- osmium silicide (OsSi) (Pm-3m), Os(i) defect, Os-Os dumbbell on Os's site, oriented about ⟨01-1⟩: RPBE + dilute-defect thermodynamics with r²SCAN vibrations (remark: not checked against measurements; uses lower magnetic states in which it wasn't relaxed) log10 of the equilibrium concentration per lattice site at 400 °C (stoichiometric crystal) -53.1, log10 of the equilibrium concentration per lattice site at 400 °C (0.2 at.% excess Os) -48.5, log10 of the equilibrium concentration per lattice site at 400 °C (0.2 at.% excess Si) -57.8
- monoclinic (P21/c) ZrO2 with Sr on 3.12% of the cation sites and compensating vacancies on 1.56% of the O sites, clamped to the polar phase's (001) plane at -2% biaxial strain, in its own lowest orientation, one quasi-random Zr31SrO63 cell: LDA (remark: not checked against measurements) mean static permittivity (at fixed strain) 18.7, static permittivity normal to the film (at fixed strain, with its long axis along the film's normal and its twofold axis in the film's plane) 15.9, mean optical permittivity 5.28, lowest principal static permittivity (at fixed strain) 15.8, middle principal static permittivity (at fixed strain) 19.5, highest principal static permittivity (at fixed strain) 20.7
- 2H-WSe2, (N(Se) + Ta(W)) complex, 2H polytype, at the measured lattice, charge -1, Cs symmetry: RPBE mean distance from N to 2 W neighbours (for the defect's N) 2.017 Å
- reaction SbFBr2(g) + e⁻ → SbBr2⁺(g) + F(g) + 2e⁻: PBE0-D3(BJ)//ωB97X-D3(BJ) (remark: not checked against measurements) thermochemical threshold energy at 0 K 12.49 eV
- P solute atom at the Σ9 (114) symmetric tilt grain boundary about the [1-10] axis in body-centred cubic W, one solute atom per 0.85 nm²: r²SCAN (remark: only its sign was checked against measurements) Rice-Wang change in the work of separation per solute atom (negative if embrittling) (solute at its most stable site on either fracture surface) -1.48 eV, change in the work of separation per area (solute at its most stable site on either fracture surface) -0.28 J/m²
- *SiHCl2 → *SiCl2 + *H over Ru(0001): optB88-vdW//rev-vdW-DF2 (remark: the same calculation in rev-vdW-DF2 missed its lab check) activation barrier from the adsorbed reactant 0.00 eV
- cadmium telluride (CdTe) (F-43m), interstitial Cl at the core of the 30° Shockley partial dislocation with Cd core atoms, Burgers vector 1/6⟨112⟩, line along ⟨110⟩, glide plane (111), core structure: glide set, unreconstructed, one defect per 18.5 Å of line: HSE06 on r²SCAN geometries (remark: the same calculation in r2SCAN missed its lab check in Si; includes the potential of a charged line, which depends on the cell) binding energy to the dislocation (positive if they attract, Fermi level 0.38 eV above the valence band) 0.81 eV, binding energy to the dislocation (positive if they attract, Fermi level 1.46 eV above the valence band) 1.47 eV
- m-HfO2, (Mg(Hf) + Va(O)) complex, charge +1, spin 1/2, on the O site with 3 Hf at a mean 2.08 Å, about C1 symmetry, nucleus: Mg with 6 O at 2.07 to 2.18 Å, part of the defect, 2.18 Å from the atom with the most spin: r²SCAN on HSE06 geometries (remark: this charge is never the stable one) quadrupole coupling eQVzz/h of ²⁵Mg -8.15 MHz, net spin on the atom (in its Voronoi cell) -0.004 electrons
- dissociative electron capture by gaseous MoOFCl to give MoOCl + F⁻: ωB97M-V//ωB97X-D3(BJ) (remark: not checked against measurements) thermochemical threshold energy at 0 K 2.31 eV
- paratellurite (TeO2), Zn(i) defect: HSE06 (remark: a further charge may be stable; a lower state may be missing; this method missed its lab check) highest stable charge 2 e, lowest stable charge 0.00 e
- reaction of [Si(OH)3(BH3)]⁻ with H2O in water to give [BH4]⁻ and Si(OH)4, undissociated molecules at 1 mol/L in pure water, no explicit solvent: r²SCAN-D4/SMD//B3LYP-D4 (remark: checked against only a few measurements) Gibbs energy of reaction at 25 °C -112.5 kJ/mol
- ordered Hf0.5Zr0.5O2 (Pc), Cu(Hf) defect, an ordered alloy, in its lowest form at each charge: DD-r²SCAN (remark: not checked against measurements) relaxation volume (charge -1, Fermi level at the valence band top) -1.5 Å³, relaxation volume (charge -1, Fermi level at the conduction band bottom) -3.7 Å³